DFT results

1. LaIrSi2 [Cmcm]: r2SCAN atomic volume 19.5 Å³/atom
2. Co4P6N12S [I-43m], (310) surface: r2SCAN surface formation energy 2.10 J m-2
3. LaPd [Pm-3m]: PBE net spin moment 0.00 μB per atom
4. MgSb2F12 (magnesium hexafluoroantimonate) [R-3]: HSE06 theoretical minimum direct band gap 7.05 eV, theoretical band gap including spin-orbit coupling 7.04 eV
5. beryllium-doped GaP with a dopant concentration of 2×10¹³ cm⁻³ under an applied strain of +0.55%: effective-mass theory with HSE06 parameters and dopant level dopant ionisation energy 45.1 meV, rms radial extent 2.48 nm
6. LiBaPt [P63/mmc]: PBE atomic volume 25.8 Å³/atom
7. rhodium coated in turn with Ni1, Co3, Ir2 and Zn1 (strain −1.5%): PBEsol areal strain energy of the magnetic and capping films 1.82 J m-2
8. surface made up of H2N–Si–O–Si–H dimer units: Quantum ESPRESSO (PBE, equivalent core) O 1s core-level shift -0.67 eV, Si 2p binding energy shift of the left atom 1.57 eV